First-principles data

Sr2VN3 [C2/c], (001) surface, 18.3 Å film
functional: HISS+SOC
calculated band gap: 3.13 eV

Y2Ir4GeSi3 [P-4m2]
functional: optB88-vdW
DOS near E$_F$ (about ±0.4 eV): 0.467 states/eV per atom

CdZn$_3$Se$_3$Te [R3m, no. 160], Ga substitutional on Cd ($\mathrm{Ga_{Cd}}$), on 1 of 4 sublattice sites
functional: DFT (LDA)
remark: doubtful: it includes the strain energy of another functional's geometry
substitution energy: 0.86 eV

Ti$_4$CSb$_2$P [P-3m1, no. 164], neutral C vacancy ($\mathrm{V_{C}}$), vs. pure elements, 32 atoms/cell
functional: DFT (r2SCAN)
defect formation enthalpy ΔH$_f$: 2.72 eV

ordered In$_{0.25}$Ga$_{0.75}$As [P3m1, no. 156], neutral In antisite on the As site ($\mathrm{In_{As}}$) (site 2 of 4), vs. pure elements, 32 atoms/cell
functional: hybrid DFT (HSE06)
remark: doubtful: it includes the strain energy of another functional's geometry
defect formation enthalpy ΔH$_f$: 2.50 eV

AuAg$_5$ [P-62m, no. 189], (10-10)-oriented surface, thickness t = 4.3 Å
functional: DFT (r2SCAN)
remark: doubtful
work function: 4.42 eV

Cs$_5$CuBi$_2$ [R-3m, no. 166]
functional: HISS+SOC
calculated band gap: 0.81 eV

ordered MoSe$_{1.6}$Te$_{0.4}$ [Cm, no. 8], 2D sheet, 1-layer-thick film
functional: hybrid DFT (HSE06)
electron affinity (EA): 3.69 eV

Si [P21/m], (010) surface, 3.8 Å film, hydrogen-capped
functional: DFT-PBEsol
surface energy γ relative to the bulk crystal and gas-phase H$_2$: 0.129 J/m2

MnAu2Al [P4/mmm], neutral Mn-on-Al antisite, 32-atom cell
functional: DFT (r2SCAN)
remark: not the ground state
average nearest-neighbor outward relaxation at the defect site: 0.028 Å
largest displacement magnitude among host-lattice atoms: 0.094 Å

CaWO$_4$ [P2/c, no. 13], Sr substitutional on Ca ($\mathrm{Sr_{Ca}}$), on 1 of 4 sublattice sites
functional: hybrid DFT (HSE06)
calculated maximum bandgap in the neighbourhood of the Fermi energy: 4.936 eV
calculated gap between the highest occupied and lowest unoccupied levels: 4.936 eV

Ag$_4$Al$_3$ [R3, no. 146], neutral Ag vacancy ($\mathrm{V_{Ag}}$) (site 2 of 2), 28 atoms/cell
functional: vdW-DF2
DOS near E$_F$ (about ±0.4 eV): 0.323 states/eV per atom

TaAuAl [P4/nmm, no. 129]
functional: TASK
DOS near E$_F$ (about ±0.2 eV): 0.400 states/eV per atom

ordered Sn$_{0.25}$Si$_{0.75}$ [P-4m2, no. 115]
functional: DFT (r2SCAN)
V/N: 23.4 A^3/atom

Ga$_6$Al$_9$As$_2$P$_{10}$Sb$_3$ [C2, no. 5], two solute atoms near each other
functional: N12
remark: doubtful: the reference from which the result counts may be unsound
energy of the pair relative to the two isolated defects: 0.068 eV

MnB$_2$ [P6/mmm, no. 191], F substitutional on B ($\mathrm{F_{B}}$), on 1 of 16 sublattice sites
functional: MGGAC
DOS near E$_F$ (about ±0.4 eV): 0.217 states/eV per atom
spin polarization around the Fermi energy: 5.20 %
total spin moment per cell: 1.877 μ_B
maximum spin magnetic moment on a single atom: 3.196 μ_B